Computed values

We ran HSE06 on r²SCAN+rVV10 geometries on non-polar orthorhombic (Pbcn) HfO2 with N on 3.12% of the anion sites and H on 3.12% of the anion sites (Hf32O60N2H2 supercell, zero stress) (remark: not checked against measurements) and found that its energy relative to the polar Pca21 phase is 31.1 meV per formula unit.
We ran LDA on r²SCAN+rVV10 geometries on a short-circuited Mo(110)/Hf0.5Zr0.5O2(001)/Mo(110) capacitor with a polar Pca2_1 film (8 ML (cation planes), ordered, bcc Mo strained in-plane to the film, sharp interfaces, single domain, cubic-fluorite reference for P, top-interface terminal cations all swapped for Ta with 1/2 extra O each, P away from the top interface) (remark: not checked against measurements) and found that its out-of-plane electric field in the film (negative if it opposes the polarization) is -3.5 MV/cm.
We ran optB88-vdW//rev-vdW-DF2 on Mo(N(CH3)2)4 coadsorbed with 5.4 Si per nm² on Mo(321) (surface cell area 1.67 nm²) (remark: the same calculation in rev-vdW-DF2 missed its lab check on clean surfaces; an adsorbed state may be short-lived; the clean surface was searched harder than the layer; it binds differently on the clean surface) and found that its change in adsorption energy from the clean surface (positive if weaker) is 2.84 eV.
We ran r²SCAN+rVV10 on HfO2 (polar orthorhombic, No. 29) doped with Al and V on 9.38% and 9.38% of the cation sites respectively (σ = 0, Hf26Al3V3O64 SQS (one configuration), monodomain, direction 1 = longest axis, direction 3 = +P defined from the fluorite structure) (remark: not checked against measurements) and found that its elastic constant C44 is 75 GPa, its elastic constant C55 is 40 GPa and its elastic constant C66 is 83 GPa.
When K on Ge's site in rutile GeO2 in P42/mnm is calculated with r2SCAN (remark: this charge state isn't settled), the Bader charge of the K atom (defect charge +2) is 0.81 e and the Bader charge of the K atom (defect charge -3) is 0.77 e.
When interstitial H in amorphous In-Ga-Sn oxide (In:Ga:Sn = 4:1:1) (155-atom sample no. 2) is calculated with r²SCAN + transition-state theory (remark: a learned potential made the glass; the activation energy is too high, to judge by measurements on In-Ga-Zn oxides), the activation energy of the defect's diffusivity (charge +1, 100 to 400 °C) is 1.13 eV and the log10 of the diffusivity's Arrhenius prefactor in cm²/s (charge +1, 100 to 400 °C) is -2.1.
We ran binary-encounter-Bethe (BEB) theory on G0W0 levels//ωB97X-D3(BJ) on gaseous MoCpF (name: (cyclopentadienyl)fluoromolybdenum) (remark: not checked against measurements) and found that its peak total electron-impact ionization cross section is 19.3 Å² and its electron energy at the peak of the ionization cross section is 74 eV.
We ran r2SCAN on an O atom (bonded to 1 Ga and 3 Zn; 3.04 Å from the defect) at an O vacancy (charge 0; the missing O was bonded to 2 In, 1 Ga and 1 Zn; nearest metals In at 2.3 Å, In at 2.4 Å, Zn at 2.5 Å, Ga at 3.0 Å and Zn at 3.2 Å) in amorphous In-Ga-Zn-O (In:Ga:Zn = 2:1:3) (remark: such values missed their lab check; a learned potential made the glass) and found that its quadrupole coupling C_Q of ¹⁷O is -3.38 MHz and its field-gradient asymmetry η is 0.36.
When a Zr atom (in C9H17N2Zr; bonded to 2 N and 5 C, and to 3 O of the surface) of the adsorbed product of the step O-H* + ZrCp(NMe2)3 → O-Zr(C5H5)(NMe2)2* + HNMe2 on hydroxylated monoclinic ZrO2 (001) facet with 7.5 μ-OH groups per nm² (surface concentration Γ = 0.93 nm⁻²) is calculated with r²SCAN on r²SCAN+rVV10 geometries (remark: the product may have lower forms), the Bader charge of Zr (ground state) is 2.42 e, the Bader charge of Zr (with the core hole, counting its charge) is 2.32 e and the adsorbate's gain of Bader electrons with the core hole (which overstates the charge transfer) is 0.31.
When randomly placed Pt vacancies in PtAl2 in Fm-3m (5.8 per 100 lattice sites, or 17% of the Pt sites) is calculated with PBEsol, the typical distance from Pt to the nearest Pt is 4.06 Å, the typical distance from Pt to the nearest Al is 2.52 Å and the typical distance from Al to the nearest Al is 2.86 Å.
When the Sn-N pair (Sn_Hf–N_i) in monoclinic HfO2 in P21/c (charge +2, spin 1/2, about C1 symmetry, nucleus: Sn with 6 O at 2.03 to 2.29 Å, part of the defect, 3.3 Å from the atom with the most spin) is calculated with PBEsol on HSE06 geometries, the net spin on the atom (in its Voronoi cell) is 0.007 electrons.
We ran rev-vdW-DF2 on Rh(Me-amd)(CO)2 adsorbed on Rh(111) precovered with 1.9 Me-amd per nm² (1.57 nm² cell, Me-amd: N,N'-dimethylacetamidinate) and found that its shortest bond from adsorbate Rh to surface Rh is 2.56 Å, its shortest bond from adsorbate N to surface Rh is 2.07 Å, its shortest bond from adsorbate C to surface Rh is 2.11 Å, its Rh-N bond length within the adsorbate is 2.27 Å, its longest C-N bond length within the adsorbate is 1.48 Å and its C-C bond length within the adsorbate is 1.51 Å.